formula & case & method & remark & result \\
\hline
monoclinic (P21/c) ZrO2 with Ca on 3.12% of the cation sites and compensating vacancies on 1.56% of the O sites & clamped to the polar phase's (001) plane at -3% biaxial strain, in its own lowest orientation, one quasi-random Zr31CaO63 cell & r²SCAN+rVV10 & not checked against measurements & εr^S (static, mean) 18.3; out-of-plane static dielectric constant (constant strain, long axis parallel to the film normal, twofold axis perpendicular to it) 16.0; average ion-clamped dielectric constant ε∞ 4.86; lowest principal clamped static permittivity ε^S 15.8; intermediate principal static dielectric constant (strain-clamped) 19.1; largest eigenvalue of the static dielectric tensor at fixed strain 20.2 \\
Ca-doped polar orthorhombic Hf₀.₅Zr₀.₅O₂ (Pca2₁) with Ca on 6.25% of cation sites and charge-compensating vacancies on 3.12% of O sites & relaxed lattice parameters and positions (zero stress), one Hf₁₅Zr₁₅Ca₂O₆₂ SQS, no configurational averaging & PBEsol & - & εr^S (static, mean) 24.1; static dielectric constant along the long a axis at fixed strain 21.1; static dielectric constant along b at fixed strain 25.0; static dielectric constant along the polar c axis at fixed strain 26.1 \\
polar orthorhombic (Pca21) HfO2 with Be on 3.12% of the cation sites and compensating vacancies on 1.56% of the O sites & stress-free, one quasi-random Hf31BeO63 cell & LDA & - & εr^S (static, mean) 21.1; static dielectric constant along the long a axis at fixed strain 18.7; static dielectric constant along b at fixed strain 23.2; static dielectric constant along the polar c axis at fixed strain 21.6 \\
Ruddlesden-Popper Ca3Ti2O7 & (001) film at 0% biaxial strain, space group Cmc21, the ideal Ruddlesden-Popper cell's axes a ≤ b, single domain at 0 K and fixed strain & r²SCAN+rVV10 with PBEsol's Born charges and ε∞ & this method missed its lab check; the cell is polar, so this may be a frozen ferroelectric's response & average static dielectric constant 74.5; zero-frequency dielectric constant for E ⊥ film plane 25.9; static εr (E ∥ a) 98.8; zero-frequency dielectric constant for E ∥ b 98.8; static permittivity parallel to the c axis 25.9 \\